First-principles data

## (100) CaMnRhP2 surface (space group I-4m2), 7.9 Å film
DFT-r2SCAN results
remark: doubtful: it includes the strain energy of another functional's geometry
specific surface energy: 1.24 J m-2

## (100) Zr4NiCu surface (space group I422), 9.8 Å film
DFT-r2SCAN results
specific surface energy: 1.91 J m-2

## powellite (CaMoO4), (001) facet, 5.7 Å film
r²SCAN+rVV10 results
remark: doubtful: it includes the strain energy of another functional's geometry
specific surface energy: 0.69 J m-2

## (001) Pb3SeTe2 surface (space group P4/nmm), 18.8 Å film
PET-OMAD-S (machine-learned potential) results
specific surface energy: 0.21 J m-2

## Mg4AuZn3 (space group R-3m), (10-10) surface, 4.0 Å film
PET-MAD-S 1.6 (machine-learned potential) results
specific surface energy: 0.98 J m-2

## (11-20) MoAlN2 surface (space group P3m1), 6.0 Å film
DFT-PBEsol results
specific surface energy: 1.39 J m-2

## (100) InGa4As4Sb surface (space group Imm2), 8.3 Å film
r²SCAN+SOC results
remark: doubtful: it includes the strain energy of another functional's geometry
specific surface energy: 0.62 J m-2

## La8Al2Ge (space group C2/m), (100) surface, 8.8 Å film
HSEsol results
remark: doubtful: it includes the strain energy of another functional's geometry
specific surface energy: 1.03 J m-2

## (11-20) KBrF6 surface (space group R-3m), 3.8 Å film
r²SCAN+rVV10 results
specific surface energy: 0.18 J m-2

## Na2Li2CaBi2 (space group R-3m), (11-20) surface, 7.4 Å film
DFT-r2SCAN results
specific surface energy: 0.48 J m-2

## (11-20) Ga4AlN2As3 surface (space group R3m), 7.3 Å film
HISS results
remark: doubtful: it includes the strain energy of another functional's geometry
specific surface energy: 0.10 J m-2

## (001) Ba3Au2Ge4 surface (space group C2/m), 9.0 Å film
DFT-PBEsol results
specific surface energy: 0.74 J m-2

## (100) RhAu3Cu4 surface (space group C2/m), 8.0 Å film
DFT-r2SCAN results
specific surface energy: 1.54 J m-2

## (010) MgZr3Pt2PdAl2 surface (space group Amm2), 12.4 Å film
DFT-r2SCAN results
specific surface energy: 2.13 J m-2

## (110) NaPoSe2 surface (space group I4_1/amd), 8.4 Å film
DFT-PBEsol results
specific surface energy: 0.36 J m-2

## (101) Ba2Ag surface (space group I4/mmm), 11.7 Å film
DFT-PBEsol results
specific surface energy: 0.58 J m-2

## (11-20) CrZrCN surface (space group R3m), 9.4 Å film
DFT-r2SCAN results
remark: not the ground state; doubtful: it includes the strain energy of another functional's geometry
specific surface energy: 3.20 J m-2

## (100) Sc2Ga3AlN6 surface (space group C2/m), 13.6 Å film
r²SCAN+SOC results
specific surface energy: 2.26 J m-2

## (001) InAs surface (space group P4_2/mnm), 10.8 Å film
DFT-PBEsol results
specific surface energy: 0.51 J m-2
experiment: InAs (F-43m): surface energy 0.43 J/m² (single crystal, (110) face, indentation)

## (001) BaIn2Ir4Sn4 surface (space group I-42m), 9.6 Å film
r²SCAN+D3(BJ) results
specific surface energy: 1.56 J m-2

## (010) SrYCuSe3 surface (space group P2_1/m), 8.1 Å film
WC results
remark: doubtful: it includes the strain energy of another functional's geometry
specific surface energy: 0.72 J m-2

## (100) CaAuZn3 surface (space group I4mm), 4.1 Å film
WC results
remark: doubtful: it includes the strain energy of another functional's geometry
specific surface energy: 1.24 J m-2

## (110) W2Mo3 surface (space group I4/mmm), 4.4 Å film
PET-OMat-S (machine-learned potential) results
specific surface energy: 2.81 J m-2

## (110) SrLaAuGe surface (space group F-43m), 7.9 Å film
DFT-r2SCAN results
specific surface energy: 0.73 J m-2